First-principles data

Compound; System; Theory; Remark; Result
amorphous-phase Ga2O3; "O atom (bonded to 3 Ga; 2.84 Å from the defect) at an O vacancy holding two H (charge +2; as one H on metal and a hydroxyl; the missing O was bonded to 3 Ga; nearest metals Ga at 1.7 Å, Ga at 2.1 Å, Ga at 2.9 Å, Ga at 3.3 Å and Ga at 3.4 Å)"; r2SCAN meta-GGA; "such values missed their lab check; a learned potential made the glass"; "¹⁷O quadrupolar coupling constant C_Q 6.56 MHz; quadrupole asymmetry parameter η 0.17"
a-In–Ga–Zn–O with cation ratio In:Ga:Zn = 1:4:1; "O atom (bonded to 2 Ga and 1 Zn; 3.03 Å from the defect) at interstitial H (charge +1; as a hydroxyl; nearest metals Ga at 2.3 Å, Ga at 2.4 Å, Zn at 2.5 Å, Zn at 2.6 Å and Ga at 3.1 Å)"; HSE06 on r2SCAN geometries; "such values missed their lab check; a learned potential made the glass; the sign means little, as η is near 1"; ¹⁷O quadrupolar coupling constant C_Q -5.10 MHz